First-principles data

PBEsol run on ruthenium tungsten oxide Ru₃WO₈ (space group No. 148), +2.4% biaxial strain in the (0001) plane finished: lattice constant a = 6.997 Å, lattice constant c = 8.314 Å, density = 8.691 g/cm³, mean distance to the nearest neighbour = 1.994 Å, shortest distance from W to its first shell of neighbours = 1.986 Å, longest distance from W to its first shell of neighbours = 1.986 Å